Simulation summary

Crystal & Space group & System & Functional & Remark & Result \\
\hline
CdPbTe2(11-20) & R-3m, No. 166 & film thickness 8.8 Å & WC & doubtful: it includes the strain energy of another functional's geometry & surface formation energy 0.3 J/m^2 \\
MoNbS3Se & P3m1, No. 156 & Br substituting for S (BrS) (site 2 of 3), substitution level 1/12 & DFT-LDA & doubtful: it includes the strain energy of another functional's geometry & energy of substitution 0.4 eV \\
AlGa3N4 & P3m1, No. 156 & S substituting for N (SN) (site 3 of 4), substitution level 1/16 & GGA-PBE & - & energy of substitution 2.7 eV \\
Ga2InAl3N6 & P1, No. 1 & - & DFT-LDA & - & computed maximum gap around the Fermi energy 2.356 eV; computed HOMO-LUMO energy gap ΔE_HL 2.356 eV \\